Calculated properties

| formula | symmetry | system | method | remark | result |
|---|---|---|---|---|---|
| rutile MgF2 | P42/mnm | Nb on Mg's site | r2SCAN meta-GGA | - | QTAIM charge of the Nb atom with the defect in the +3 charge state 3.20 e; QTAIM charge of the Nb atom with the defect in the +2 charge state 2.77 e; QTAIM charge of the Nb atom with the defect in the +1 charge state 2.24 e; QTAIM charge of the Nb atom with the defect in the 0 charge state 1.63 e |
| In-Ga-Zn oxide (amorphous, 1:3:6 metal atomic ratio) | - | O atom (neighbours Zn at 1.89 Å (which has 4 O), Zn at 1.90 Å (4 O), Zn at 2.05 Å (4 O), Zn at 2.05 Å (4 O)), melt-quench model no. 7, without defects, 1 eV smearing, energy calibration from the experimental ZnO peak position | LAK with a full core hole on r2SCAN geometries | such values missed their lab check; a learned potential made the glass | O K-edge absorption onset at a cross section of 0.25 Mb 531.82 eV; O K-edge XAS centroid (528–548 eV) 538.89 eV; O K-edge XAS peak position (1st of 3 peaks) 533.7 eV; photon energy of O K-edge absorption peak 2 of 3 536.5 eV; O K-edge XAS peak energy E_peak (3rd of 3) 543.5 eV |
| an O vacancy with added 2 H near the interface of amorphous ZrO2 on amorphous Al2O3 | - | 0.1 Å into the amorphous Al2O3 from interface 1 | r2SCAN meta-GGA | one site in one model; the defect moves or rebonds away from this site; not checked against measurements | interstitial-H binding energy (positive if bound) relative to 2 separate H_i 5.8 Å into amorphous ZrO2, Fermi energy at the a-ZrO2 CBM -0.08 eV |
| amorphous InGaZnO4 slab bearing 6.9 OH per square nanometer of surface | - | band of the antisymmetric Ga-O stretch of OH bonded to Ga and W (mixed with the skeletal bend at W bonded to four F and three O; symmetric W-O stretch of OH bonded to Ga and W; one mode per cell) at the reacting site after the step O-WF5* + H2O → O-WF4(OH)* + HF (earlier: WF6 binds at O-H and loses F as HF), 1.2 nm² supercell | rev-vdW-DF2 | such values missed their lab check in r2SCAN+rVV10; one small patch, and a learned potential made the glass; the product may have lower forms | harmonic frequency 473 1/cm |
| I/InP(110) with 12.2 I atoms nm⁻² adsorbed on the originally clean surface | - | reaction I(g) → I(surface), surface unit cell of 1.47 nm² | RPBE//r2SCAN+rVV10 | r2SCAN+rVV10 missed its lab check on metals; a lower structure may exist; a rebuilt layer, which a real surface needn't reach | mean reaction energy between zero coverage and this coverage -1.43 eV |
| α-quartz silicon dioxide | P3_221 | C–Li defect pair (C_{O}–Li_{i}), total spin moment of 2 μB in the +1 charge state and 1 μB in the 0 charge state, with a metastable structure in the 0 charge state | r2SCAN + one-dimensional multiphonon theory with HSE06 coupling | the pair isn't bound at some charges; such values missed their lab check badly, and real capture can be far faster | direct nonradiative multiphonon hole capture cross section at T = 300 K, initial charge state 0 4.2e-18 cm² |
| theta-aluminium oxide | C2/m | Si–vacancy defect pair (Si_{Al}–v_{O}), charge 0, spin 1/2, on the Al site with 4 O at a mean 1.77 Å and the O site with 3 Al at a mean 1.79 Å, about C1 symmetry, nucleus: O with 1 Si at 1.75 Å and 3 Al at 1.94 to 2.10 Å, 4.46 Å from the atom with the most spin | HSE06 hybrid DFT | - | p-orbital spin population in the atom's PAW sphere 0.021 electrons |
| gas-phase proton-transfer reaction Ta(OH)Cl4 + H2O → Ta(OH)2Cl3 + HCl | - | - | transition-state theory with Eckart tunneling on ωB97M-V//ωB97X-D3(BJ) | this method missed its lab check on rates | decadic logarithm of the reaction rate constant in cm³ per molecule per second at 100 °C in the high-pressure limit -14.1; decadic logarithm of the reaction rate constant in cm³ per molecule per second at 200 °C in the high-pressure limit -14.0; decadic logarithm of the reaction rate constant in cm³ per molecule per second at 300 °C in the high-pressure limit -13.9; decadic logarithm of the reaction rate constant in cm³ per molecule per second at 400 °C in the high-pressure limit -13.7 |
| Al(CH3)2ClI* → Al(CH3)ClI* + CH3* on D0₂₃ ZrAl3(110) (Al-terminated) | - | - | optB88-vdW//rev-vdW-DF2 | the same calculation in rev-vdW-DF2 missed its lab check | activation energy from the adsorbed reactant 1.01 eV |
| arsenic(III) selenide (As2Se3) | C2/m | Bi on the Se site (Bi_{Se}), 4i Wyckoff site, 3 As neighbours, mean distance 2.58 Å | r2SCAN+rVV10 | - | closest bismuth–selenium distance, charge state +3 2.77 angstrom; displacement of Bi from the lattice site in charge state +3 1.13 angstrom; closest bismuth–selenium distance, charge state +1 2.70 angstrom; displacement of Bi from the lattice site in charge state +1 0.88 angstrom; closest bismuth–arsenic distance, charge state -1 2.79 angstrom; displacement of Bi from the lattice site in charge state -1 0.44 angstrom |
| β-gallia | - | Be–Hf defect pair (Be_{Ga}–Hf_{Ga}), ground-state configuration in each charge state | DD-r2SCAN | not checked against measurements | defect relaxation volume for q = 0 -0.6 Å^3; dE_f/dε for biaxial strain in the (001) plane, tension positive, q = 0 -4 meV/%; ∂E_form/∂ε for [100] uniaxial loading with free lateral relaxation, tensile strain positive, charge 0 -7 meV/% |
| luzonite Ga3AlAs4 | P-43m | Mo on the Al site (Mo_{Al}), ordered alloy, chemical potentials referenced to the elemental phases | r2SCAN with HSE06 band edges | not checked against measurements | E_form (EF at midgap) 2.94 eV; preferred defect charge q with the electron chemical potential at mid-gap 1 e |
| Si3N4 on Si(111) | - | N vacancy (charge -1; 2.2 Å into the amorphous Si3N4 from the interface; nearest its centre are Si at 1.1 Å, Si at 1.6 Å and Si at 2.1 Å) in a stack | PBEsol on HSE06 geometries | atoms' shifts narrowly missed their lab check; one small model of the interface | initial-state ΔBE(N 1s) due to the defect (single atom, 2nd highest ΔBE of 3 site types 2.7 Å from defect center) -0.10 eV; initial-state N 1s core-electron binding energy shift (ΔCEBE) induced by the defect on one atom lying 2.7 Å from its centre, the highest in value of 3 classes at that radius 0.08 eV; initial-state contribution to the defect-induced N 1s binding-energy shift of an atom 2.9 Å from the defect's center -0.20 eV; initial-state contribution to the defect-induced N 1s binding-energy shift of an atom 3.0 Å from the defect's center -0.73 eV; initial-state contribution to the defect-induced Si 2p binding-energy shift of an atom 3.3 Å from the defect's center -0.13 eV; initial-state contribution to the defect-induced Si 2p binding-energy shift of an atom 3.4 Å from the defect's center -0.18 eV |
| the reaction WCl5(g) + 5/6 (CH3)3CNH2(g) → W(s) + 5/6 CH3CCH(g) + 5/6 HCN(g) + 5 HCl(g) | - | - | ωB97M(2) with measured sublimation enthalpies | the same calculation in ωB97M-V missed its lab check | enthalpy of reaction at 298 K 4.17 eV |
| NH2/NH-terminated amorphous Si3N4 (4.3 NH2/nm², 4.3 NH/nm²) | - | band of the Si-N stretch of NH2 bonded to Si (3 modes per cell) at the reacting site before the step N-H* + Hf(NMe2)4 → N-Hf(NMe2)3* + HNMe2, 1.2 nm² supercell | rev-vdW-DF2 | not checked against measurements; one small patch, and a learned potential made the glass | IIR per cell (E ⊥ surface) 62 km/mol |
| Si(100)-(2×1), with one H on each dimer atom | - | gain peak (mostly the antisymmetric deformation of CH3 bonded to C) in the infrared difference spectrum (after less before, reacting groups only, field normal to the surface, 20 cm-1 line width) of the step Si-H* + Si(nPr)Cl3 → Si-Si(nPr)Cl2* + HCl, 1.2 nm² cell | r2SCAN+rVV10 | not checked against measurements; the product may have lower forms | per-cell gain in infrared absorption intensity, given as that of one equally tall line 5.2 km/mol |